Simulation summary

DD-r2SCANH with spin-orbit coupling gives lithium metahafnate in C2/c a calculated bandgap of 7.31 eV.
r2SCAN with the RPA's correction gives the neutral point defect V<sub>N</sub> in Hf1 Li6 N6 Zr2 in P-31m a N vacancy formation energy with RPA correction of 4.48 eV.
r²SCAN predicts that Ge1 I4 Zn1 in Cmcm has a calculated density of 4.85 g/cm^3, a formation energy with respect to competing phases of 64 meV atom⁻¹ and a cohesive energy E<sub>c</sub> of 2.17 eV per atom.
r²SCAN gives K1 N4 Sc1 Ta1 Zr1 in R3m a calculated density of 6.67 g/cm^3, a formation energy with respect to competing phases of 97 meV atom⁻¹, a cohesive energy E<sub>c</sub> of 6.23 eV per atom and a DOS at the Fermi level of 0.23 per eV per atom.
r²SCAN predicts that strontium magnesium tantalate in P2<sub>1</sub>/c has a calculated density of 6.87 g/cm^3, a formation energy with respect to competing phases of -55 meV atom⁻¹ and a cohesive energy E<sub>c</sub> of 6.56 eV per atom.
GGA-PBEsol gives a (110)-oriented Ca1 N3 Zr2 surface in I4/mmm a work function of 2.48 eV.
HSE gives Mg1 Se2 Zn1 in P-4m2 a calculated bandgap of 2.90 eV.
PET-MAD, on structures that it relaxed and DFT didn't predicts that the (11-20) surface of Co5Ga4Ge in R-3m (remark: on (11−20), next to Co) has a ΔE‡(H<sub>2</sub>* dissociation, MLIP//MLIP) of 0.04 eV, a transition-state energy for H<sub>2</sub> dissociation (MLIP energies and geometries) of -0.30 eV and a machine-learned force field (MLFF) energy of side-by-side H<sub>2</sub> dissociation products at MLFF-optimized geometries of -0.75 eV.
HSEsol predicts that Be1 Cu12 Hg5 S6 Se18 Sn6 in P1 has a calculated density of 6.26 g/cm^3 and a formation energy with respect to competing phases of 18 meV atom⁻¹.
RPBE gives a (210)-oriented Al2 In2 Pd7 Pt1 surface in Pm (remark: on the Pd2PtInAl side of (210), C next to Pt, O to Al and In) a dissociative chemisorption energy of CO<sub>2</sub> with fragments on neighbouring sites at the RPBE level of -0.34 eV.
r2SCAN+rVV10, against HSE06's band edges predicts that the point defect Si<sub>P</sub> in N8 P4 Pb1 Sn1 in Pc has a min(E<sub>T</sub> − E<sub>V</sub>, E<sub>C</sub> − E<sub>T</sub>) for the deepest defect level of 0.52 eV and an acceptor transition level of the dopant relative to the valence-band maximum of 0.52 eV.
r²SCAN gives a (110)-oriented zirconium monogermanide surface in Pnma a surface energy of 1.49 J/m2.
r²SCAN predicts that C2 Pb1 Sn1 Zr3 in P2/m has a K<sub>0</sub> of 121 GPa.
r2SCAN+rVV10 predicts that Bi15 Ni26 S16 in P1 has a calculated density of 8.57 g/cm^3 and a DOS at the Fermi level of 0.35 per eV per atom.
r²SCAN gives a (001)-oriented strontium calcium orthosilicate surface in P2<sub>1</sub>/c a surface energy of 0.93 J/m2.
HSE gives BeGaAlO4 in R-3 a calculated smallest direct gap of 5.74 eV and a calculated SOC-corrected band gap of 5.74 eV.
GGA-PBEsol predicts that Pb1 Pt2 Sn1 in P-6m2 has a volume per atom of 20.9 Å³/atom.
HSE predicts that F3 H2 P1 Zn2 in Pmmn has a volume per atom of 15.1 Å³/atom.
r²SCAN gives C1 Ca1 Mn1 in P4/mmm a K<sub>0</sub> of 73 GPa.
r²SCAN predicts that Bi2 O7 Sr2 in Fd-3m (remark: the magnetic order is undecided) has a maximum local magnetic moment of 0.27 μ_B, a μ<sub>0M</sub> of 0.02 T, a modulus of the electron spin polarization P(E<sub>F</sub>) of 70 % and an energy by which FM order is favored over the best competing order of 2 meV per magnetic atom.
r²SCAN gives a (001)-oriented Al9 Ge7 Re8 surface in P4mm a surface energy of 1.60 J/m2.
r2SCAN+rVV10 predicts that S8 Ta3 W1 in Ama2 (remark: the magnetic order is undecided) has a net magnetic moment μ of 0.00 μB per atom.
HSE predicts that Cd1 Mg2 S5 Zn2 in C2 has a calculated smallest direct gap of 3.48 eV.
r²SCAN predicts that Al1 Co1 O5 Sr2 in Ima2 has a calculated density of 4.86 g/cm^3, a formation energy with respect to competing phases of 37 meV atom⁻¹ and a cohesive energy E<sub>c</sub> of 5.56 eV per atom.
r²SCAN predicts that the neutral point defect V<sub>N</sub> in Ce1 N6 Zn1 Zr3 in Cmc2<sub>1</sub> (remark: unsure) has a M<sub>tot</sub>(with vacancy) − M<sub>tot</sub>(pristine) of 0.00 μ_B.
r²SCAN predicts that a (001)-oriented Hf5 N4 surface in I4/m has a work function of 2.69 eV.
GGA-PBEsol gives B2 Nb2 Si1 in Pmmn a modulus of rigidity of 194 GPa and a Young's modulus of 462 GPa.
HSE predicts that Ag2 Cd1 Se2 Si1 Te2 in C2 has a calculated smallest direct gap of 1.33 eV.
r²SCAN gives Ge1 Na2 O4 Zn1 in Pna2<sub>1</sub> a modulus of rigidity of 25 GPa and a Young's modulus of 68 GPa.
r²SCAN predicts that Au1 Mo4 N2 Pd1 in P-3m1 has a calculated density of 11.42 g/cm^3, a formation energy with respect to competing phases of 51 meV atom⁻¹, a cohesive energy E<sub>c</sub> of 5.20 eV per atom and a DOS at the Fermi level of 0.55 per eV per atom.
In the lab, GeO2 (phase not stated) shows a density of 4.228 g/cm³ (given as specific gravity) and a cohesive energy of 340.9 kcal/mol, or 4.928 eV per atom (atomization energy per formula unit). r²SCAN gives GeO2 in P2/m a calculated density of 5.96 g/cm^3, a formation energy with respect to competing phases of 37 meV atom⁻¹ and a cohesive energy E<sub>c</sub> of 4.97 eV per atom.
r²SCAN predicts that a (0001)-oriented In1 Li13 Nb14 O28 surface in R3 has a surface energy of 0.36 J/m2.